## BaPdZnAl (R3m)
DFT (PBEsol) results
bulk modulus K: 54 GPa

## Cd4BeSeS4 (P1, triclinic)
DFT (PBEsol) results
bulk modulus K: 65 GPa